crystal	case	method	remark	distance from the attacked Ca to the leaving O [Å]	distance from the attacked Ca to the molecule's attacking H [Å]	distance from the molecule's attacking H to the transferred H [Å]	distance from the leaving O to the transferred H [Å]
CaMgSi<sub>2</sub>O<sub>6</sub> (amorphous)	reaction Ca-O + H2 → Ca-H + H-O of one molecule with one Ca-O bond, 2.31 Å reactive Ca–O bond, one picked for a low TS, attacked Ca: 6 O neighbours, leaving-group O: 1 Si and 2 Ca neighbours at 108° and 132° to the bond, product state	r²SCAN+rVV10	a learned potential made the glass; other bonds change too; the attacked bond doesn't fully break	2.48	2.27	2.26	1.06